Computed values

compound; system; functional; remark; result
perovskite SrTiO3 with 1 Ba for Sr in 4 formula units; (111) film at +2% biaxial strain, space group Pm; r2SCAN+rVV10; "not checked against measurements; for one orientation of the dopants"; "share of O in the valence band edge 0.99; share of Ti in the conduction band edge 0.89; share of O in the conduction band edge 0.08"
MgO with the sodium chloride structure; R-3m film in (111) orientation, strained -2% along both in-plane directions; r2SCAN+rVV10; not checked against measurements; "share of O in the valence band edge 0.98; share of O in the conduction band edge 0.51; share of Mg in the conduction band edge 0.49"